DFT results

With PET-OMat-S (machine-learned potential), we obtain for TiVNi2Si4 (space group P4/mmm) a formation energy of -0.43 eV/atom. Calculations on stannite-type Ag2ZnSnS4 with LAK (remark: doubtful: it includes the strain energy of another functional's geometry) yield a formation energy of -0.59 eV/atom. With MACE-MPA-0 (machine-learned potential), we obtain for Ba2PdSe (space group R-3m, #166) a formation energy of -1.19 eV/atom. Calculations on MgMoSe4 (space group C2/c) with vdW-DF-cx yield a formation energy of -0.50 eV/atom.